According to HSE06-D3(BJ)//r²SCAN+rVV10, the etch reaction ZrF4(s) + 2 CO(g) → ZrF4(CO)2(g) of ZrF4(s) in C2/c (remark: only r2SCAN+rVV10 has a lab check's verdict) has an overall reaction energy, normalized per atom removed of 1.76 eV.
According to r²SCAN+rVV10, the etch reaction NiCl2(s) + 2 HI(g) → NiI2(g) + 2 HCl(g) of NiCl2(s) in R-3m has an overall reaction energy, normalized per atom removed of 2.11 eV.
According to ωB97M-V//r²SCAN+rVV10, the reaction Zr* + 4 F* + 2 SiCl4(g) → Zr vacancy + ZrF2Cl2(g) + 2 SiFCl3(g) at a top Zr atom (originally bonded to already come out onto the surface, 6.4 Å from its site, and has 6 F) on fluorinated monoclinic ZrO2(-111), with 18.0 F per nm² (in a rebuilt form of the surface, 1.33 nm² cell) (remark: r2SCAN+rVV10 missed its lab check on which materials etch; the surface has many rebuilt forms, and lower ones may exist; the surface is metastable, as it has a lower form) has an overall reaction energy, normalized per atom removed of 1.93 eV.
At the RPBE//r²SCAN+rVV10 level, the reaction Ga* + 3 F* + HCl(g) → Ga vacancy + GaF2Cl(g) + HF(g) at a top Ga atom (originally bonded to 3 F and 2 O) on fluorinated β-phase Ga2O3(010) with 11.6 F per square nanometre (1.37 nm² surface cell) (remark: r2SCAN+rVV10 missed its lab check on which materials etch; the surface is metastable, as it has a lower form) shows an overall reaction energy, normalized per atom removed of 1.81 eV.